Crystal, Symmetry, Method, Remark, Calculated G0W0 band gap without excitonic effects [eV]
K4GeO3(NH2)2, P21/c, "G0W0@r²SCAN, before the exciton", -, 5.41
Ba2Si(BF4)2F6, P1, "G0W0@r²SCAN, before the exciton", -, 13.05
Nd2NI3, P-1, "G0W0@r²SCAN, before the exciton", 4f levels left out, 4.27
Li2SiO3 (lithium metasilicate), Cmc21, "G0W0@r²SCAN, before the exciton", -, 8.98
Ac2NI3, P-1, "G0W0@r²SCAN, before the exciton", -, 4.38
CaYMgNbO6, P21, "G0W0@r²SCAN, before the exciton", -, 6.10
orthorhombic indium vanadate, -, "G0W0@r²SCAN, before the exciton", -, 5.36
KVO3 (potassium metavanadate), Pbcm, "G0W0@r²SCAN, before the exciton", -, 5.55
ScGaAl2O6, R3, "G0W0@r²SCAN, before the exciton", -, 7.38
palmierite-type Ba3Nb2O8, R-3m, "G0W0@r²SCAN, before the exciton", -, 6.71
Ba2PdO3, Immm, "G0W0@r²SCAN, before the exciton", -, 1.76
KHf2V3O12, R-3c, "G0W0@r²SCAN, before the exciton", -, 5.19
Ag2InGaSe4, I-4, "G0W0@r²SCAN, before the exciton", -, 1.20
olivine-type beryllium aluminate, -, "G0W0@r²SCAN, before the exciton", -, 10.04
α-niobium dioxide, -, "G0W0@r²SCAN, before the exciton", -, 1.25
Li2InGaSe4, I-4, "G0W0@r²SCAN, before the exciton", -, 3.43
CaBe(CO3)2, Pc, "G0W0@r²SCAN, before the exciton", -, 8.92
ordered Ge0.75Si0.25O2, Cmmm, "G0W0@r²SCAN, before the exciton", -, 5.28
BaBe(BF4)F3, P21, "G0W0@r²SCAN, before the exciton", -, 12.75
MgInGaSe4, I-4, "G0W0@r²SCAN, before the exciton", -, 2.98
Li4Be3O5, Imm2, "G0W0@r²SCAN, before the exciton", -, 9.29
Mg2ScNbO6, R3, "G0W0@r²SCAN, before the exciton", -, 6.08
NaScGeS4, C2/m, "G0W0@r²SCAN, before the exciton", -, 3.55
AlVO4 (aluminum vanadate), I-4, "G0W0@r²SCAN, before the exciton", -, 6.52